Q: What does HSE06+D3(BJ) give for Hf2ZrNbS8 (P3m1, #156) (external pressure of 2 GPa)?
A: The calculated band-gap energy is 0.0 eV.

Q: What does DFT (r2SCAN) give for Cr3Ir4 (I4/mmm)?
A: The calculated band-gap energy is 0.0 eV.

Task: estimate the DFT (PBEsol) result for RhZn2Ga (P2_1/m, #11) (-1% (001) biaxial strain).
Answer: calculated band-gap energy 0.0 eV

Task: estimate the r2SCANh result for Ba2HfSe4 (P21/m) (+1.12% shear strain between [100] and [010]).
Answer: calculated band-gap energy 3.1 eV

Task: estimate the vdW-DF-cx result for C8H4N2S2 (P21/c) (at 3 GPa).
Answer: calculated band-gap energy 2.7 eV

Task: estimate the HISS result for Ag7Au (C2/m).
Answer: calculated band-gap energy 0.0 eV

Q: What does DSH give for 9R-BaGeO3 (R-3m, #166)?
A: The calculated band-gap energy is 5.3 eV.

Task: estimate the DFT-LDA result for InB3P3As (Cm, #8) (external pressure of 2 GPa).
Answer: calculated band-gap energy 0.0 eV